DFT results

| formula | symmetry | system | method | remark | result |
|---|---|---|---|---|---|
| KYS2 | R-3m | - | DFT (PBE) | - | minimum optical phonon frequency ω_min at the Γ point (imaginary modes negative) 99.30 cm⁻¹; ⟨ε_∞⟩ 4.783; long-wavelength refractive index n_∞ averaged over polarisation directions 2.187; birefringence Δn (n_e − n_o) -0.284 |
| fluorite-type CoSi2 | Fm-3m | - | DFT (LDA) | - | minimum optical phonon frequency ω_min at the Γ point (imaginary modes negative) 345.5 cm⁻¹ |
| ordered Si0.5Ge0.5 | P3m1 | (0001) in-plane biaxial strain of -0.8% | PET-OMAD-S (machine-learned potential) | - | minimum optical phonon frequency ω_min at the Γ point (imaginary modes negative) 52.65 cm⁻¹ |
| Ni3Cu3Sn2 | R-3m | - | PET-OMat-S (machine-learned potential) | - | minimum optical phonon frequency ω_min at the Γ point (imaginary modes negative) 45.46 cm⁻¹ |
| cinnabar HgTe | - | - | DFT (PBEsol) | - | minimum optical phonon frequency ω_min at the Γ point (imaginary modes negative) 20.83 cm⁻¹ |
| NaLaSn2O6 | P4/mmm | - | MACE-MPA-0 (machine-learned potential) | - | minimum optical phonon frequency ω_min at the Γ point (imaginary modes negative) -60.23 cm⁻¹ |
| LaAlH6 | R-3m | (0001) in-plane biaxial strain of -0.5% | DFT (PBEsol) | - | minimum optical phonon frequency ω_min at the Γ point (imaginary modes negative) -254.0 cm⁻¹ |
| ordered Sc0.75Al0.25N | I4/mmm | under biaxial strain of +1% in the (001) plane, other dimensions fixed | DFT (PBEsol) | - | minimum optical phonon frequency ω_min at the Γ point (imaginary modes negative) -73.15 cm⁻¹ |
| YAlN2 | P-6m2 | - | DFT (r2SCAN) | - | minimum optical phonon frequency ω_min at the Γ point (imaginary modes negative) -369.5 cm⁻¹ |
| Cu6AlGe | Pmm2 | - | PET-OMAD-S (machine-learned potential) | - | minimum optical phonon frequency ω_min at the Γ point (imaginary modes negative) 105.1 cm⁻¹ |
| Pd3AuInSn | P3m1 | - | MACE-MPA-0 (machine-learned potential) | - | minimum optical phonon frequency ω_min at the Γ point (imaginary modes negative) 56.40 cm⁻¹ |
| rock-salt NbC | Fm-3m | -4.5% biaxial strain in the (111) plane | DFT (PBEsol) | - | minimum optical phonon frequency ω_min at the Γ point (imaginary modes negative) 597.6 cm⁻¹ |
| YSc4InN6 | Cm | shear strain of +2.4% between the [010] and [001] directions | DFT (r2SCAN) | - | minimum optical phonon frequency ω_min at the Γ point (imaginary modes negative) 119.8 cm⁻¹; ⟨ε_∞⟩ 8.782; long-wavelength refractive index n_∞ averaged over polarisation directions 2.963 |
| tetragonal PbTiO3 | - | [100] axis strained uniaxially by -3% | PET-OMAD-S (machine-learned potential) | - | minimum optical phonon frequency ω_min at the Γ point (imaginary modes negative) 97.38 cm⁻¹ |
| TaMo3As4 | P-6m2 | - | PET-MAD-S 1.6 (machine-learned potential) | - | minimum optical phonon frequency ω_min at the Γ point (imaginary modes negative) 94.86 cm⁻¹ |
| heazlewoodite-type Ni3Se2 | - | (0001) in-plane biaxial strain of -1.5% | DFT (PBEsol) | - | minimum optical phonon frequency ω_min at the Γ point (imaginary modes negative) 159.3 cm⁻¹ |
| NaLaAsI | P4/mmm | - | DFT (PBE) | - | minimum optical phonon frequency ω_min at the Γ point (imaginary modes negative) 21.42 cm⁻¹ |
| ordered AlAs0.5Sb0.5 | R3m | - | DFT (PBEsol) | - | minimum optical phonon frequency ω_min at the Γ point (imaginary modes negative) 56.39 cm⁻¹ |
| PdCd3 | Pm-3m | +3% strain along [001], no Poisson relaxation | PET-OMAD-S (machine-learned potential) | - | minimum optical phonon frequency ω_min at the Γ point (imaginary modes negative) 83.82 cm⁻¹ |
| h-BN | P63/mmc | [11-20] axis strained uniaxially by -1.6% | rev-vdW-DF2 | doubtful: the cell may not be fully relaxed | minimum optical phonon frequency ω_min at the Γ point (imaginary modes negative) 31.40 cm⁻¹ |
| BaWO3 | Pm-3m | - | DFT (r2SCAN) | - | minimum optical phonon frequency ω_min at the Γ point (imaginary modes negative) 127.7 cm⁻¹ |
| RhCo | P-6m2 | - | DFT (PBEsol) | - | minimum optical phonon frequency ω_min at the Γ point (imaginary modes negative) 161.2 cm⁻¹ |
| V2SeTe | C2/m | - | MACE-MPA-0 (machine-learned potential) | - | minimum optical phonon frequency ω_min at the Γ point (imaginary modes negative) -47.84 cm⁻¹ |
| GeSb2Te4 | R3m | - | DFT (LDA) | - | minimum optical phonon frequency ω_min at the Γ point (imaginary modes negative) 41.00 cm⁻¹ |